Calculated properties

Mo(321) with adsorbed Al(CH3)Br was studied in rev-vdW-DF2 (remark: some starts fell apart, so it may be short-lived), where its shortest bond from adsorbate Al to surface Mo equals 2.55 Å, its shortest bond from adsorbate Br to surface Mo equals 2.89 Å, its shortest bond from adsorbate C to surface Mo equals 2.44 Å, its Al-Br bond length within the adsorbate equals 2.47 Å, its Al-C bond length within the adsorbate equals 2.19 Å and its longest C-H bond length within the adsorbate equals 1.13 Å.